Calculated properties

crystal & symmetry & system & functional & remark & result \\
\hline
Mo2GaC (molybdenum gallium carbide) & P-6m2 & - & DFT (r2SCAN) & - & E_form -0.09 eV/atom \\
FrCrF6 (francium chromium fluoride) & R-3m & ferromagnetic order & hybrid DFT (HSE06) & - & magnetic moment 0.12 μB per atom \\
BiCo2F9 (bismuth cobalt fluoride) & P321 & - & DFT (r2SCAN) & - & spin polarization near EF -96.50 %; max. atomic spin moment ms 3.222 μB \\
S2 Se2 Sn1 V1 & P-3m1 & - & hybrid DFT (HSE06) & doubtful & calculated VBM–CBM gap 0.48 eV \\